Computed values

- Ti₆VAl₅ (#10): DFT-r2SCAN enthalpy of formation -0.36 eV/atom
- Ca₂Co₃Au (#166): DFT (LDA) enthalpy of formation -0.13 eV/atom
- TaNbCr2Co2 (Imm2): DFT-r2SCAN enthalpy of formation 0.04 eV/atom
- Pt₅LiAg₂ (#139): DFT-r2SCAN enthalpy of formation -0.22 eV/atom